Computed values

r2SCAN gives a Ga atom (bonded to 5 O; to 4 O without the defect; 2.69 Å from the defect) at interstitial H (charge +1; as a hydroxyl; nearest metals Ga at 2.4 Å, Ga at 2.5 Å, Ga at 2.7 Å, Ga at 3.0 Å and Ga at 3.5 Å) in amorphous Ga2O3 (remark: not checked against measurements; a learned potential made the glass; includes a lasting rearrangement of the glass; without the cell's charged background, about 0.2 eV higher per unit of positive charge; with the core hole its sign may differ) a Ga 1s binding energy shift in the initial-state approximation, relative to the Ga mean in the pristine film of 0.19 eV and an initial-state Ga 1s core-level binding energy shift relative to the same atom in the defect-free structure of 0.07 eV.
r2SCAN predicts that a Ga atom (bonded to 5 O; 3.96 Å from the defect) at interstitial H (charge +1; as a hydroxyl; nearest metals Zn at 2.3 Å, Ga at 2.4 Å, Zn at 2.5 Å, Ga at 2.7 Å and Ga at 3.2 Å) in amorphous Ga-Zn-O with Ga:Zn = 2:1 (remark: not checked against measurements; a learned potential made the glass; includes a lasting rearrangement of the glass; without the cell's charged background, about 0.2 eV higher per unit of positive charge; with the core hole its sign may differ) has a Ga 1s binding energy shift in the initial-state approximation, relative to the Ga mean in the pristine film of 0.16 eV and an initial-state Ga 1s core-level binding energy shift relative to the same atom in the defect-free structure of 0.07 eV.
r2SCAN predicts that a Ga atom (bonded to 4 O; to 5 O without the defect; 2.23 Å from the defect) at an O vacancy (charge +2; the missing O was bonded to 1 In and 3 Ga; nearest metals Ga at 2.1 Å, Ga at 2.2 Å, Ga at 2.3 Å, In at 2.5 Å and Ga at 3.1 Å) in amorphous 1:4:1 indium-gallium-zinc oxide (remark: not checked against measurements; a learned potential made the glass; includes a lasting rearrangement of the glass; without the cell's charged background, about 0.2 eV higher per unit of positive charge; with the core hole its sign may differ) has a Ga 1s binding energy shift in the initial-state approximation, relative to the Ga mean in the pristine film of 0.25 eV and an initial-state Ga 1s core-level binding energy shift relative to the same atom in the defect-free structure of 0.34 eV.
r2SCAN predicts that a Ga atom (bonded to 4 O; 3.82 Å from the defect) at an O vacancy (charge 0; the missing O was bonded to 3 Ga; nearest metals Ga at 1.5 Å, Ga at 1.5 Å, Ga at 3.4 Å, Ga at 3.7 Å and Ga at 3.7 Å) in amorphous In-Ga oxide (In:Ga = 1:5) (remark: not checked against measurements; a learned potential made the glass; includes a lasting rearrangement of the glass; with the core hole its sign may differ) has a Ga 1s binding energy shift in the initial-state approximation, relative to the Ga mean in the pristine film of 0.30 eV and an initial-state Ga 1s core-level binding energy shift relative to the same atom in the defect-free structure of 0.05 eV.